Simulation summary

thermal ALD of CoSi on Co/Si-terminated CoSi(100) from CoH(PF3)4, then SiH2Cl2, doses: 10 Pa for 2 s then 100 Pa for 10 s, with 5 s purges / a mean-field microkinetic model on r²SCAN+rVV10//rev-vdW-DF2 (worse than guessing on published processes) (remark: this model missed its lab check; growth from the precursor alone may be false; the slab's lower magnetic state isn't used; no growth of CoSi, with solid SiP favoured; that may be false, as this functional puts deposition too far uphill) / net Co gain per ALD cycle at a substrate temperature of 300 °C 0.00 atoms/nm² / net Si gain per ALD cycle at a substrate temperature of 300 °C 0.00 atoms/nm²